Computed values

| Crystal | Space group | Functional | Remark | Result |
|---|---|---|---|---|
| K2O8RbTbV2 | P-3m1 | DFT-r2SCAN | 4f levels left out | band-gap shift per unit pressure 6.9 meV/GPa; calculated volumetric deformation potential of the energy gap -0.34 eV; calculated volume deformation potential of the minimum direct band gap -0.33 eV; modulus of hydrostatic compression 49.3 GPa |
| lithium selenogallate (LiGaSe2) | Pna21 | DFT-r2SCAN | - | band-gap shift per unit pressure 86.9 meV/GPa; calculated volumetric deformation potential of the energy gap -3.36 eV; calculated volume deformation potential of the minimum direct band gap -3.36 eV; modulus of hydrostatic compression 38.7 GPa |
| Ba2Cu5F14 | C2/c | DFT-r2SCAN | - | band-gap shift per unit pressure 5.3 meV/GPa; calculated volumetric deformation potential of the energy gap -0.32 eV; calculated volume deformation potential of the minimum direct band gap -0.40 eV; logarithmic derivative of the magnetic moment with respect to volume 0.02; modulus of hydrostatic compression 59.9 GPa |
| germanium diiodide (GeI2) | R-3m | r²SCAN+rVV10 | - | band-gap shift per unit pressure -67.0 meV/GPa; calculated volumetric deformation potential of the energy gap 1.15 eV; calculated volume deformation potential of the minimum direct band gap 2.41 eV; modulus of hydrostatic compression 17.2 GPa |
| CaLiP | Pnma | DFT-r2SCAN | - | band-gap shift per unit pressure -62.5 meV/GPa; calculated volumetric deformation potential of the energy gap 3.02 eV; calculated volume deformation potential of the minimum direct band gap 3.02 eV; modulus of hydrostatic compression 48.4 GPa |
| PbSn3Te4 | Pm-3m | r²SCAN+rVV10 | - | band-gap shift per unit pressure -69.4 meV/GPa; calculated volumetric deformation potential of the energy gap 3.18 eV; calculated volume deformation potential of the minimum direct band gap 3.18 eV; modulus of hydrostatic compression 45.9 GPa |
| FeO6RhSr | P312 | r²SCAN+U | - | band-gap shift per unit pressure 10.3 meV/GPa; calculated volumetric deformation potential of the energy gap -0.98 eV; calculated volume deformation potential of the minimum direct band gap -1.00 eV; logarithmic derivative of the magnetic moment with respect to volume 0.69; modulus of hydrostatic compression 95.2 GPa |
| C10H6N4O5Zn | P-1 | r²SCAN+rVV10 | - | band-gap shift per unit pressure -26.5 meV/GPa; calculated volumetric deformation potential of the energy gap 0.59 eV; calculated volume deformation potential of the minimum direct band gap 0.59 eV; modulus of hydrostatic compression 22.4 GPa |
| Hf2InPt2Sb | I-42d | DFT-r2SCAN | - | band-gap shift per unit pressure 9.7 meV/GPa; calculated volumetric deformation potential of the energy gap -1.44 eV; calculated volume deformation potential of the minimum direct band gap -1.44 eV; modulus of hydrostatic compression 149 GPa |
| Ba4Cd3Li2P6 | Cmcm | r²SCAN+rVV10 | - | band-gap shift per unit pressure -12.9 meV/GPa; calculated volumetric deformation potential of the energy gap 0.66 eV; calculated volume deformation potential of the minimum direct band gap 0.89 eV; modulus of hydrostatic compression 51.1 GPa |
| scheelite-type sodium lanthanum tungstate | I-4 | DFT-r2SCAN | - | band-gap shift per unit pressure 3.6 meV/GPa; calculated volumetric deformation potential of the energy gap -0.26 eV; calculated volume deformation potential of the minimum direct band gap 0.14 eV; modulus of hydrostatic compression 71.4 GPa |
| C6Ca3Fe2MgO18 | P-1 | r²SCAN+U | - | band-gap shift per unit pressure -18.8 meV/GPa; calculated volumetric deformation potential of the energy gap 1.79 eV; logarithmic derivative of the magnetic moment with respect to volume 0.02; modulus of hydrostatic compression 95.2 GPa |
| Cs2I6O18Zr | R-3 | DFT-r2SCAN | - | band-gap shift per unit pressure -80.8 meV/GPa; calculated volumetric deformation potential of the energy gap 1.96 eV; calculated volume deformation potential of the minimum direct band gap 1.16 eV; modulus of hydrostatic compression 24.2 GPa |
| Cl6FrI | R-3m | r²SCAN+rVV10 | - | band-gap shift per unit pressure -103 meV/GPa; calculated volumetric deformation potential of the energy gap 1.42 eV; calculated volume deformation potential of the minimum direct band gap 1.29 eV; modulus of hydrostatic compression 13.8 GPa |
| CaGe2O5 | Pbam | DFT-r2SCAN | - | band-gap shift per unit pressure 63.4 meV/GPa; calculated volumetric deformation potential of the energy gap -10.3 eV; calculated volume deformation potential of the minimum direct band gap -10.6 eV; modulus of hydrostatic compression 162 GPa |
| La2(C4O4)(SO4)2·4H2O | P21/c | r²SCAN+rVV10 | - | band-gap shift per unit pressure -13.6 meV/GPa; calculated volumetric deformation potential of the energy gap 0.58 eV; calculated volume deformation potential of the minimum direct band gap 0.58 eV; modulus of hydrostatic compression 42.7 GPa |